Calculated properties

Q: What does r²SCAN+rVV10 give for the (112) surface of BiPS4 (Ibca) (ending in S over S, half a plane of S and 2 S and, on the other side, ending in 2 S over half a plane of S and 2 S)?
A: The mean surface energy γ is 0.27 J/m^2 and the mean surface stress (f_xx + f_yy)/2 (tension positive) is 0.2 N/m.

Task: estimate the r2SCAN result for the (001) surface of GdRhSi (Pnma) (ending in Gd over Si).
Answer: local moment on the gadolinium atoms nearest the surface 7.23 Bohr magnetons

Task: estimate the r²SCAN+rVV10 result for NiS₆F₂ (C2/m).
Answer: energy above the convex hull 212 meV per atom, atomisation energy per atom 3.34 eV atom⁻¹ and density 3.09 g/cc

Task: estimate the HSE06 result for NiAs₂O₆(101̄1) surface (P3̄1m) (terminated by O over O and As, from the bulk band edges).
Answer: electron affinity 4.54 eV

Task: estimate the r²SCAN with HSE06 band edges result for Mg substituting for Li in wurtz-stannite Li₂CdSiS₄ (remark: further charges may be stable).
Answer: unpaired electron number in the q = +1 state 0.00 and unpaired electron number in the q = 0 state 1

Q: What does r2SCAN give for MgWRu₂(110) surface (Fm3̄m) (terminated by MgWRu₂ over MgWRu₂)?
A: The mean in-plane tensile surface stress is 3.1 N/m.

Task: estimate the HSE06 result for the C-Li pair (C_N–Li_Ga) in GaN (gallium nitride) (remark: C_N–Li_Ga(+3) can rearrange into a lower defect; C_N–Li_Ga can rearrange into a lower defect).
Answer: metastable (4+/3+) charge transition level above the VBM 0.01 eV, metastable (4+/3+) charge transition level below the CBM 3.19 eV, metastable (3+/2+) charge transition level above the VBM 1.58 eV and metastable (3+/2+) charge transition level below the CBM 1.61 eV

Q: What does r²SCAN with HSE06 band edges give for Sm substituting for K in K₃VO₃S (P2₁/m) (site 2e at 0.72 0.25 0.22) (remark: further charges may be stable)?
A: The PL FWHM (300 K, hole capture, initial charge +1) is 0.44 eV.

Task: estimate the r2SCAN result for Zr₂TiN(101) surface (Immm) (terminated by Zr over TiN).
Answer: displacement of surface zirconium atoms away from the middle of the slab -0.21 Å

Q: What does r²SCAN+U give for CaMn(BO₃)₂(101̄1) surface (R3̄) (terminated by O over a half layer of Ca and B)?
A: The γ_surf is 1.15 J/m^2.

Task: estimate the r2SCAN result for dilute O substituting for C in o-Fe₇C₃ (Pnma).
Answer: solution energy at the solubility limit 1.61 eV, volume change 4.7 Å³ per solute atom and magnetic moment of the solute atom 0.3 Bohr magnetons

Task: estimate the PBE0 result for Ca on Al's site next to Zr on Al's site in wurtzite AlN (P63mc).
Answer: (2+/+) charge transition level above the VBM 0.51 eV, (+/0) charge transition level above the VBM 1.01 eV and (0/-) charge transition level above the VBM 5.48 eV